* monoclinic Ir<sub>2</sub>PtPdSi<sub>4</sub> (Pm, monoclinic): PET-MAD-S 1.6 (machine-learned potential) lowest zone-center optical phonon frequency (negative if imaginary) 74.71 1/cm
* beta-cristobalite SiO<sub>2</sub> (I-42d, tetragonal): PBE lowest zone-center optical phonon frequency (negative if imaginary) 123.4 1/cm
* WAsBr, two-dimensional crystal, strained +2% along both in-plane axes: BLYP lowest zone-center optical phonon frequency (negative if imaginary) 118.1 1/cm
* 1T-SnSe<sub>2</sub>, ε<sub>biax</sub> = +1.2% in the (0001) plane: PBE+D3(BJ) lowest zone-center optical phonon frequency (negative if imaginary) 126.1 1/cm